Calculations on a Ga atom (bonded to 3 N at 1.86 Å; 2.4 Å from the defect's centre; 3.2 Å into the GaN from the interface at the Ga face (0001) of GaN) at an N vacancy (charge +3; 3.9 Å into the GaN from the interface at the Ga face (0001) of GaN) in a stack of SiO2 on polar-face GaN with HSE06 (remark: one small model of the interface; an unsure alignment) yield a ground-state IAO charge of Ga of 0.88 e.